{"compound": "GeSi7", "space_group": "R3m", "system": "Co substituting for Si (site 7 of 7), 1 in 28", "method": "TPSS", "remark": "doubtful: it includes the strain energy of another functional's geometry", "substitution energy [eV]": 1.78}
{"compound": "ordered Al0.25Ga0.75P", "space_group": "P-42m, #111", "system": "substitutional germanium impurity at the phosphorus site (Ge_P), biaxial ε_∥ = +2.4% on (001), doping level 1/16", "method": "WC", "remark": "doubtful: it includes the strain energy of another functional's geometry", "substitution energy [eV]": 1.71}
{"compound": "PbFe2SnO6", "space_group": "R3, #146", "system": "substitutional aluminum impurity at the lead site (Al_Pb), on 1 of 4 sublattice sites", "method": "PBEsol", "substitution energy [eV]": -3.07}
{"compound": "VGe3", "space_group": "Pm-3n", "system": "Si substituting for Ge, 1 in 24", "method": "SevenNet-0 (machine-learned potential)", "substitution energy [eV]": -0.13}
{"compound": "SnC", "space_group": "Fm-3m, #225", "system": "substitutional gallium impurity at the tin site (Ga_Sn), on 1 of 16 sublattice sites", "method": "PBE", "substitution energy [eV]": 0.09}
{"compound": "Hf3ReS8", "space_group": "P-6m2, #187", "system": "substitutional antimony impurity at the hafnium site (Sb_Hf) (site 1 of 2), on 1 of 9 sublattice sites", "method": "PBE+D3(BJ)", "substitution energy [eV]": 4.63}
{"compound": "vacancy-ordered double perovskite Cs2HfCl6", "system": "substitutional sulfur impurity at the chlorine site (S_Cl), on 1 of 24 sublattice sites", "method": "PBE", "substitution energy [eV]": 3.10}
{"compound": "alpha-Ti", "space_group": "P63/mmc", "system": "Hf substituting for Ti, 1 in 36", "method": "PBE", "substitution energy [eV]": 0.16}
{"compound": "ordered Ta0.6Nb0.4", "space_group": "C2/m, #12", "system": "substitutional hafnium impurity at the tantalum site (Hf_Ta) (site 2 of 2), on 1 of 15 sublattice sites", "method": "LDA", "substitution energy [eV]": 0.27}
{"compound": "vacancy-ordered double perovskite Cs2PtBr6", "space_group": "Fm-3m, #225", "system": "substitutional indium impurity at the platinum site (In_Pt), on 1 of 4 sublattice sites", "method": "SevenNet-0 (machine-learned potential)", "substitution energy [eV]": -1.75}
{"compound": "Ga4TeSeS2", "space_group": "P3m1", "system": "Bi substituting for Se, 1 in 4", "method": "PBE+D3(BJ)", "substitution energy [eV]": 2.12}
{"compound": "HfSnSSe3", "space_group": "P3m1, #156", "system": "substitutional chlorine impurity at the sulfur site (Cl_S), on 1 of 4 sublattice sites", "method": "r²SCAN+D3(BJ)", "substitution energy [eV]": -0.23}
{"compound": "In", "space_group": "Im-3m", "system": "Ag substituting for In, 1 in 32", "method": "MACE-MPA-0 (machine-learned potential)", "substitution energy [eV]": 0.21}
{"compound": "Sc4InAl2GaN8", "space_group": "P2/m", "system": "Ge substituting for Al, 1 in 4", "method": "r2SCAN", "substitution energy [eV]": 3.69}
{"compound": "WMoO6", "space_group": "P4mm", "system": "Ta substituting for W, 1 in 4", "method": "PBEsol", "remark": "doubtful", "substitution energy [eV]": -0.44}
{"compound": "MoIrCuAl6", "space_group": "Cm", "system": "Au substituting for Cu, 1 in 4", "method": "r2SCAN", "substitution energy [eV]": -0.77}